Simulation summary

1. Sc2GeN in P63/mmc: PBEsol formation energy per atom -1.44 eV per atom
2. PbCd3Se3Te in Pmm2, +3% biaxial strain parallel to (010), zero out-of-plane strain: PBEsol static dielectric constant 12.3
3. CaO2 in C2/c, -4.5% biaxial strain in the (001) plane: r2SCAN longest center-to-vertex distance in the Ca coordination polyhedron 2.383 Å, strain perpendicular to the (001) plane 3.296 %
4. Fe5Rh in C2/m: vdW-DF-C09 magnetic moment 2.32 μB per atom
5. c-BN, uniaxial [001] strain of +2.4%, laterally clamped: TPSS calculated band gap 4.35 eV; vs experiment: unstrained BN (cubic, F-43m): band gap 6.0 eV
6. Sc3AlN4 in R-3m, +1% biaxial strain in the (0001) plane: PET-OMat-S (machine-learned potential) atomic volume 10.9 A^3/atom
7. TaWNb4 in Cmmm: OFR2 mean density of states in a window of roughly ±0.2 eV centred on EF 1.180 states/eV per atom
8. GaAlBP3 in Imm2: PBEsol+D3(BJ)-ATM longitudinal sound speed in the polycrystalline material 7.642 km/s, S-wave velocity of the polycrystalline material 4.375 km/s, ΘD (elastic) 565.4 K